DFT results

We ran PBEsol on SnTaNbS6 in Cm and found that its V/N is 23.5 Å³ per atom.
When LaPd2Ga intermetallic in R-3m, no. 166 is calculated with PET-OMat-S (machine-learned potential), the Voigt–Reuss–Hill shear modulus is 27.58 GPa, the aggregate Young's modulus Y (VRH) is 74.44 GPa, the c11 is 138.4 GPa, the c12 is 68.17 GPa, the c13 is 58.48 GPa and the c33 is 105.3 GPa.
When the barium gold zinc silicide BaAuZn2Si in I4mm, no. 107 is calculated with HSEsol+SOC, the V/N is 20.9 Å³ per atom.
We ran PBEsol on InAl2P2Sb in Cm, no. 8 (remark: doubtful: the gap is so narrow that the bands may be inverted) and found that its me* is 0.16 m0.